We ran r²SCAN+U with independent particles and r²SCAN+U's gap, at long wavelengths on YMoO3 [Pnma, No. 62] and found that its zero-frequency birefringence at the independent-particle level is 0.079 and its long-wavelength refractive index (IPA) is 2.23.
When the (001) TaSiAs surface [P4/nmm, No. 129] is calculated with DFT-r2SCAN, the surface energy γ is 0.93 J/m².
We ran DFT-r2SCAN on BaZn2O3 [Immm, No. 71] (gap: HSE06, wavelength: 589, thickness: 500) and found that its theoretical Kane parameter E_p for the transition across the lowest direct bandgap is 1.84 eV.
When RaNb8O14 [Pbam, No. 55] is calculated with perturbation theory (r²SCAN), the optical dielectric constant (AMSET input) is 10.8.
When Y2Ir9B6 [P6/mmm, No. 191] is calculated with DFT-r2SCAN, the formation enthalpy is -0.66 eV/atom.
When RbTbTe2 [R-3m, No. 166] is calculated with DFT-r2SCAN, the formation enthalpy is -1.66 eV/atom.
When the (310) ordered Cd0.25Zn0.75Se surface [P-43m, No. 215] is calculated with DFT-r2SCAN (remark: perhaps lowered by a distortion), the surface energy γ is 0.56 J/m².
When the (211) Co3ZnN surface [Pm-3m, No. 221] is calculated with DFT-r2SCAN, the surface energy γ is 2.03 J/m².